{"formula": "NiMnCl₄", "sg": "P2₁2₁2", "xc": "r²SCAN+U+rVV10", "maximal altermagnetic spin-splitting energy [eV]": 0.39, "mean altermagnetic spin-splitting energy ⟨ΔE⟩ [eV]": 0.055, "energy of the lowest non-altermagnetic order relative to the lowest altermagnetic order [meV per magnetic atom]": 6.1}
{"formula": "CsCu₂F₅", "sg": "I4₁md", "xc": "r²SCAN+rVV10", "maximal altermagnetic spin-splitting energy [eV]": 0.24, "mean altermagnetic spin-splitting energy ⟨ΔE⟩ [eV]": 0.062, "energy of the lowest non-altermagnetic order relative to the lowest altermagnetic order [meV per magnetic atom]": 13.5}